Calculated properties

Pd3Ag (Pm-3m), (100) surface / r²SCAN / γ_surf: 1.6 J m⁻²
(010) CdAg2GeTeSe3 surface (Cm, monoclinic) / r2SCAN+rVV10 / γ_surf: 0.5 J m⁻²
Ba2CuInO3Te (P4/nmm), (101) surface / r²SCAN / γ_surf: 0.6 J m⁻²
Ti7Ta2O7N2 (Amm2), (320) surface / r²SCAN / γ_surf: 2.0 J m⁻²
(0001) NbKO2 surface (P6_3/mmc, hexagonal) / r²SCAN (remark: may be polar) / γ_surf: 2.0 J m⁻²
(10-10) HfK2Si3O9 surface (P6_3/m, hexagonal) / r²SCAN / γ_surf: 0.9 J m⁻²
KNaP2 (P212121), (102) surface / r²SCAN / γ_surf: 0.3 J m⁻²
(112) tetragonal WBaO4 surface / r²SCAN / γ_surf: 0.5 J m⁻²
(-111) monoclinic ZrO2 surface (P2_1/c, monoclinic) / r²SCAN / γ_surf: 1.2 J m⁻² [experiment: ZrO2 (monoclinic, P21/c): mean surface energy = 3.4 J/m² (surface enthalpy, anhydrous surface, averaged over facets, calorimetry on nanoparticles)]
Pt3Ag2Au3B (P-62m), (10-10) surface / r²SCAN (remark: perhaps lowered by a distortion) / γ_surf: 0.9 J m⁻²
MgZnGaBr7 (Cc), (021) surface / r²SCAN (remark: perhaps lowered by a distortion) / γ_surf: 0.2 J m⁻²
(0001) NaRb2 surface (P6_3/mmc, hexagonal) / r2SCAN+rVV10 / γ_surf: 0.1 J m⁻²
VO2 (P4/nmm), (212) surface / r²SCAN (remark: perhaps lowered by a distortion) / γ_surf: 1.0 J m⁻²
(101) Tc4Ti4Si7 surface (I4/mmm, tetragonal) / r²SCAN / γ_surf: 1.9 J m⁻²
Ti10Hg7N6 (P-6m2), (0001) surface / r²SCAN / γ_surf: 0.3 J m⁻²
(21-1) ordered ZnIn0.75Ga0.25AsTe surface (Cm, monoclinic) / r2SCAN+rVV10 / γ_surf: 0.6 J m⁻²
(012) Ta5CuBiAg5Cs12Te20Se4 surface (F222, orthorhombic) / r2SCAN+rVV10 / γ_surf: 0.2 J m⁻²
(001) Ga2YLaCa2O8 surface (Pmc2_1, orthorhombic) / r²SCAN (remark: may be polar) / γ_surf: 2.4 J m⁻²
(100) CdMgSrP2 surface (C2/m, monoclinic) / PBEsol / γ_surf: 0.7 J m⁻²
(102) BeCu2SiS4 surface (I-42m, tetragonal) / r²SCAN / γ_surf: 0.6 J m⁻²
(11-20) Ca4Ga6O14 surface (R3m, rhombohedral) / r²SCAN / γ_surf: 1.1 J m⁻²
Mg2CuIn8 (P4/mmm), (001) surface / r²SCAN / γ_surf: 0.4 J m⁻²
CdHfO3 (Pnma), (110) surface / r²SCAN / γ_surf: 1.4 J m⁻²
(1-12) Al4Y4O11 surface (P1, triclinic) / r²SCAN / γ_surf: 1.5 J m⁻²
(010) Zn22Mg2S23 surface (Pm, monoclinic) / r²SCAN / γ_surf: 0.5 J m⁻²
HfZr2Ni2 (C2/m), (001) surface, no spin / r²SCAN / γ_surf: 1.7 J m⁻²
(10-10) Al3Eu surface (P6_3/mmc, hexagonal) / r²SCAN / γ_surf: 1.0 J m⁻²
(110) Pd3LaSi surface (P4mm, tetragonal) / r²SCAN / γ_surf: 1.3 J m⁻²
LaRhPdSi2 (I-4m2), (104) surface / r²SCAN / γ_surf: 1.3 J m⁻²
(210) ordered OsGe0.5Si0.5 surface (P2_1, monoclinic) / r²SCAN (remark: may be polar) / γ_surf: 2.1 J m⁻²
Ti12O23 (C2/m), (110) surface / r²SCAN / γ_surf: 0.7 J m⁻²
(201) Al2Ga2Co surface (P4mm, tetragonal), no spin / r²SCAN / γ_surf: 0.9 J m⁻²